Computed values

NaCrO₂ (sodium chromium oxide) (space group C2/m), in the NaVO₂ lattice by LDA → largest spin moment on one atom 2.876 μB